First-principles data

- gaseous LuCl, name: lutetium monochloride: ωB97M-V without VV10//ωB97X-D3(BJ) total dipole moment 2.73 D
- deprotonation of [Co(C2H3N3)(H2O)5]²⁺ in water to give [Co(C2H2N3)(H2O)5]⁺ and H⁺, ligand, in any protonation state: 1,2,4-triazole: ωB97M-V/SMD//B3LYP-D4 with 12 explicit outer waters (remark: this method missed its lab check; the method's mean absolute error on like measurements is 1.6 log units) pK_a at 25 °C 6.5, standard Gibbs energy of reaction (ΔrG°) at 25 °C 37.3 kJ mol⁻¹
- hydrogenated amorphous silicon carbonitride (SiCN:H) with 39% H (modelled as Si36N22C28H54), reaction Si-C + HBr → Si-Br + H-C of one molecule with one Si-C bond, at one 1.92 Å bond picked for a low transition state, with the attacked Si bonded to 2 N and 2 C, and the leaving C to 1 H and 3 Si at angles of 93°, 102° and 146° to the bond: rev-vdW-DF2 on r²SCAN+rVV10 geometries (remark: the same calculation in r2SCAN+rVV10 missed its lab check on reaction energies; the glass is a bond-switching model) net reaction energy E_rxn (reference: molecule in vacuum and empty glass matrix, negative values favorable) -0.81 eV
- dissociation of an isolated CH2FO molecule into CH2F and O⁻ upon capture of a free electron, parent molecule: fluoromethoxy radical: PBE0-D3(BJ)//ωB97X-D3(BJ) (remark: not checked against measurements) thermochemical reaction threshold ΔE(0 K) 3.05 eV
- gaseous C2H3⁺, singlet, cation of: vinyl radical: ωB97X-D3(BJ) Hirshfeld charge summed over the atoms of the CH moiety 0.54 e, Hirshfeld charge summed over the atoms of the CH2 moiety 0.46 e
- an isolated pair of neutral B and Pd atoms, lowest electronic state found, head-on collision, by centre-of-mass energy: scalar-relativistic MP2 (remark: not checked against measurements) r_min(E = 1 eV) 1.313 Å, r_min(E = 3 eV) 1.262 Å, r_min(E = 10 eV) 1.148 Å, r_min(E = 30 eV) 0.988 Å, r_min(E = 300 eV) 0.588 Å, r_min(E = 1000 eV) 0.3848 Å
- amorphous phase of In-Ga-Zn-O with 3:1:1 cation stoichiometry, O atom (bonded to 4 In; 2.83 Å from the defect) at an O vacancy (charge 0; the missing O was bonded to 3 In; nearest metals In at 1.7 Å, In at 2.0 Å, In at 2.6 Å, Zn at 3.3 Å and In at 3.6 Å): HSE06 on r²SCAN geometries (remark: such values missed their lab check; a learned potential made the glass) oxygen-17 quadrupolar coupling C_Q 3.82 MHz
- β-Si3N4(0001) surface terminated with 6.0 NH2 and 6.0 NH per nm², band of the C-H stretch of CH3 bonded to N (the highest in wavenumber of 3 such; one mode per cell) at the reacting site after the step N-H* + SiMe2(NMe2)2 → N-SiMe(NMe2)2* + CH4, lateral cell size 1.5 nm²: DFT-PBEsol (remark: such values missed their lab check in r2SCAN+rVV10; the product may have lower forms) wave number (harmonic) 3036 cm-1
- Cu (Fm-3m), Cu-site Ga impurity at the edge dislocation (b = 1/2⟨110⟩), b = 1/2⟨110⟩, ξ ∥ ⟨112⟩, (111) glide plane, defect repeated periodically every 8.7 Å along the line: DFT-PBEsol (remark: the same calculation in r2SCAN missed its lab check) binding energy to the dislocation (positive = attractive) 0.13 eV
- MeSO3H adsorbed on W(110), with half a layer of O in threefold hollows (2×1), coverage 0.88 per nm², intact: rev-vdW-DF2 (remark: not checked against measurements; at best metastable, as a reacted form is lower in r2SCAN+rVV10) electronic adsorption energy ΔE_ads, exothermic negative -0.99 eV
- amorphous form of InGaZnO4, O atom (bonded to 1 In and 2 Zn; 3.64 Å from the defect) at an O vacancy holding one H (charge -1; as H on metal; the missing O was bonded to 2 Ga and 2 Zn; nearest metals Zn at 2.0 Å, Ga at 2.0 Å, Zn at 2.0 Å, Ga at 2.4 Å and Zn at 3.3 Å): HSE06 on r²SCAN geometries (remark: such values missed their lab check; a learned potential made the glass; metals trap two of the electrons, and in HSE06 such forms are almost never as stable as charge +1) oxygen-17 quadrupolar coupling C_Q 5.50 MHz
- acetylacetone (enol) adsorbed on fluorinated α-Al2O3(0001), with 15.3 bridging F per nm², 0.73 intact molecules per nm²: RPBE-D3//r²SCAN+rVV10 (remark: not checked against measurements) electronic adsorption energy ΔE_ads, exothermic negative -0.43 eV
- monoclinic (P21/c) Hf0.5Zr0.5O2 with Y on 6.25% of the cation sites and F on 3.12% of the anion sites, stress-free, one quasi-random Hf15Zr15Y2O62F2 cell: HSE06 on r²SCAN+rVV10 geometries (remark: not checked against measurements) ΔE vs. Pca2_1 -58.7 meV per formula unit
- bare Ru(0001), reaction CF3COOH → O2CCF3* + H*, 1.01 nm² cell: RPBE//r²SCAN+rVV10 (remark: r2SCAN+rVV10 missed its lab check on barriers) barrier height measured from the adsorbed state 0.03 eV, ETS relative to the separated reactants 0.21 eV
- intermediate in the aqueous cleavage of the Ge-N bond of Ge(OH)3-NHGeH3 (a cluster model of germanium oxynitride) by H3PO4, 3 further explicit waters, etchant at 1 mol/L, associative path; at this point: adduct: B3LYP-D4/C-PCM Ge–N_LG distance (LG: leaving group) 2.020 Å
- α-cristobalite SiO2(101) surface with 4.9 single silanol groups per nm², band of the symmetric Hf-C stretch of CH bonded to two C and Hf (mixed with the skeletal bend at N bonded to two C and Hf; skeletal bend at HfH bonded to five C, N and O; 2 modes per cell) at the reacting site after the step O-Hf(C5H5)(NMe2)2* → O-HfH(C5H5)(NMe2)* + MeN=CH2 (earlier: HfCp(NMe2)3 binds at O-H and loses NMe2 as HNMe2), lateral cell size 1.6 nm²: DFT-PBEsol (remark: not checked against measurements; the product may have lower forms; less sure, as it couples to atoms that were held; rough, from few k-points) absolute IR intensity A per cell (E ∥ surface, both directions summed) 26 km/mol
- amorphous In-Ga-Zn oxide (In:Ga:Zn = 1:3:6), O atom (neighbours Ga at 1.86 Å (which has 4 O), Zn at 1.95 Å (4 O), In at 2.15 Å (5 O)), defect-free, quenched sample 1, 1 eV broadening, energy scale calibrated to ZnO's measured peak: r²SCAN with a full core hole (remark: not checked against measurements; a learned potential made the glass) oxygen K-edge photoabsorption cross section at peak 1 of 3 0.90 Mb, O K-edge XAS peak cross-section (peak 2 of 3) 0.88 Mb, oxygen K-edge X-ray absorption cross section at peak 3 of 3 0.51 Mb
- Si-Si bond cleavage in Si(OH)3-SiH3 (a cluster model of silicon) by F⁻ in aqueous solution, 1 further explicit water, etchant at 1 mol/L, associative path: ωB97M-V/SMD//B3LYP-D4 (remark: this method missed its lab check; with so few waters the separated reactants lie too high, so the etchant seems too reactive) gas-phase electronic term ΔE‡_gas of the Gibbs energy of activation at 25 °C -1.5 kJ mol⁻¹, implicit solvation contribution to the free energy barrier at 25 °C 11.4 kJ mol⁻¹, ZPE contribution to ΔG‡ at 25 °C 2.8 kJ mol⁻¹, finite-temperature enthalpy correction to the Gibbs free energy barrier (without ZPVE) at 25 °C -1.5 kJ mol⁻¹, entropic component of the activation free energy (−TΔS, 25 °C) 4.7 kJ mol⁻¹
- rutile TiO2 with 2 Al for Ti and 1 O vacancy in 16 formula units, lowest arrangement found, stress-free, space group Fmm2: r²SCAN+rVV10 (remark: not checked against measurements) Ti-site ECoN 5.6, maximum titanium offset with respect to its site in the ideal structure 0.39 Å, maximum oxygen offset with respect to its site in the ideal structure 0.18 Å
- gaseous OsCp, name: (cyclopentadienyl)osmium: PBE0-D3(BJ)//ωB97X-D3(BJ) (remark: not checked against measurements; a ground state's spin is unsure) vertical detachment energy of the anion 0.76 eV
- AlN(10-10) fully covered with Al–NH2 and N–H groups (one adsorbate per top-layer Al or N), band of the antisymmetric deformation of CH3 bonded to C (mixed with the antisymmetric deformation of CH3 bonded to N; scissor of CH2 bonded to C and N; 5 modes per cell) at the reacting site after the step N-H* + Hf(NEtMe)4 → N-Hf(NEtMe)3* + HNEtMe, lateral cell size 0.9 nm²: DFT-PBEsol (remark: not checked against measurements; the product may have lower forms) surface-normal component of the infrared intensity per cell 3.5 km/mol
- C interstitial near the SiO2/4H-SiC(1-100) interface, 3.9 Å into the 4H-SiC from interface 1, bonded to 1 C + 2 Si at charge +2, bonded to 1 C + 3 Si at charge -2: DFT-HSE06 (remark: one site in one model; this method missed its lab check; includes rebonding) vertical transition level for charge +1 to 0 above the VBM of 4H-SiC 2.17 eV, reorganization energy in the final charge state, q = +1 → 0 0.79 eV, vertical transition level for charge 0 to +1 above the VBM of 4H-SiC 0.46 eV, reorganization energy in the final charge state, q = 0 → +1 0.92 eV, ΔQ (+1/0) 6.8 amu^½ Å
- molecular O2 interstitial defect in amorphous InGaO (In/Ga = 1/2), charge -2, as a peroxide ion, with O bonded to Ga at 1.90 Å, In at 2.22 Å, In at 2.39 Å, and O bonded to In at 2.18 Å, In at 2.25 Å: DFT-r2SCAN (remark: a learned potential made the glass) distance between the two bonded oxygen atoms 1.496 Å, highest harmonic LVM wavenumber of the defect in a rigid host 892 cm-1, average Bader charge of those O atoms -0.73 e
- rutile TiO2 (P42/mnm), Zn on Ti's site, charge 0: DFT-r2SCAN O Bader charge (mean of 5 atoms, 2.0 Å from defect centre) -1.15 e, net Bader charge of one titanium atom located 2.9 Å from the centre of the defect 2.35 e, net Bader charge of one oxygen atom located 2.9 Å from the centre of the defect -0.63 e, net Bader charge of one titanium atom located 3.1 Å from the centre of the defect 2.33 e, O Bader charge (mean of 2 atoms, 3.3 Å from defect centre) -1.18 e, Ti Bader charge (mean of 2 atoms, 3.4 Å from defect centre) 2.34 e
- MoO2(NH)Br2 bound to the (001) face of β-Mo2N terminated by both molybdenum and nitrogen: rev-vdW-DF2 (remark: some starts fell apart, so it may be short-lived) N-H bond length of the adsorbed species 1.02 Å, Mo-O bond length of the adsorbed species 1.89 Å
- gas-phase dissociative electron attachment e⁻ + MoCp2(OH)2 → MoCp2(OH) + OH⁻: PBE0-D3(BJ)//ωB97X-D3(BJ) (remark: not checked against measurements) thermochemical reaction threshold ΔE(0 K) 1.30 eV
- solid Sc(C5Me5)2(CH2SiMe3) (CH2SiMe3 has SMILES C[Si](C)(C)[CH2-]), P21/c phase, molecular solid, 4 formula units in each primitive cell: rev-vdW-DF2 mass density 1.143 g/cm^3, length of the crystallographic unique axis 11.152 Å
- O-site F dopant in amorphous InGaZnO (In/Ga/Zn = 2/1/2), on a fourfold O site with Zn (2.00, 2.10 Å) and In (2.15, 2.18 Å) neighbors in the pristine host, Fermi energy at the conduction band edge, with respect to ½F2 and ½O2: DD-PBE0 (remark: a learned potential made the glass; not checked against measurements; one site in one model) charged-state formation energy (q = +1) -0.82 eV
- 180° wall with an (010) wall plane in the polar o-phase (Pca2_1) of ZrO2, with the tetragonal pattern reversed and the polar layers shifted by half a cell, strained across the polar axis by 0% along a and -1.5% along b: DFT-PBEsol (remark: not checked against measurements; the cell's two walls differ; a lower form on the path isn't counted) σDW 303.3 mJ/m², barrier for rigid one-step wall motion, O staying in its cation tetrahedron 327.4 mJ/m²
- monoclinic As2Te3, substitutional tin on the tellurium site, 4i Wyckoff site, 3 As neighbours, mean distance 2.80 Å, most favourable growth conditions, Δμ_Sn = -0.57 eV and Δμ_Te = -0.01 eV relative to the elemental phases: r²SCAN+rVV10 with HSE06 band edges (remark: not checked against measurements) ΔEf(q = 0) with the Fermi energy at the VBM 1.69 eV, ΔEf(q = -1) with the Fermi energy at the VBM 2.01 eV, ΔEf(q = -2) with the Fermi energy at the VBM 2.48 eV, defect formation energy E^f for a mid-gap Fermi level 1.63 eV
- orthorhombic Sb2Se3, substitutional boron on the antimony site, at the 4c position, 6 × Se at ⟨d⟩ = 2.95 Å: r²SCAN+rVV10 with HSE06 band edges (remark: a charge may not be stable; a lower state may be missing) (0/2-) charge transition level above the VBM 1.24 eV, (0/2-) charge transition level below the CBM 0.17 eV
- gas-phase reaction Al(CH3CH(CH3)O)I2 → Al(CH3)I2 + CH3CHO: CCSD(T)//PBE0-D3(BJ) (remark: the same calculation in ωB97M-V missed its lab check on main-group barriers; the saddle lies below the separated products) single-step activation enthalpy at 298 K 155.6 kJ mol⁻¹